DFT (PBEsol) gives KLaRu2O6 (space group Amm2) (+2.4% biaxial strain in the (001) plane) a lowest zone-centre optic mode frequency (negative when imaginary) of 102.3 cm^-1. WC gives orthorhombic In3GaNAs3 (space group Pmm2, #25) a lowest zone-centre optic mode frequency (negative when imaginary) of 18.79 cm^-1. DFT (PBEsol) gives rhombohedral YAlO3 (space group R-3c, #167) (uniaxially strained by -1.2% along [0001]) a lowest zone-centre optic mode frequency (negative when imaginary) of 50.63 cm^-1. rev-vdW-DF2 gives tetragonal BaAl2Te4 (space group I422, #97) a lowest zone-centre optic mode frequency (negative when imaginary) of 28.57 cm^-1.